Computed values

When LiMgPt (F-43m) is calculated with r2SCAN, the mass density is 6.71 g/cm3, the energy above the convex hull of competing phases is 250 meV/atom, the cohesive energy Ec is 3.42 eV/atom and the N(EF) is 0.48 per eV per atom.

We ran r²SCAN+rVV10 on LiVRhGa (F-43m) and found that its mass density is 7.43 g/cm3, its energy above the convex hull of competing phases is 13 meV/atom and its cohesive energy Ec is 4.33 eV/atom.

When PNCl2 (P3121) is calculated with r²SCAN+D4, the mass density is 2.08 g/cm3 and the energy above the convex hull of competing phases is 20 meV/atom. When PNCl2 (Pnma) is measured, the density is 1.98 g/cm³ (cyclic trimer).

We ran r²SCAN+D4 on bismuth(III) sulfide (R-3m) and found that its mass density is 6.45 g/cm3 and its energy above the convex hull of competing phases is 32 meV/atom. When Bi2S3 (bismuthinite, Pnma) is measured, the density is 6.78 g/cm³ (natural mineral).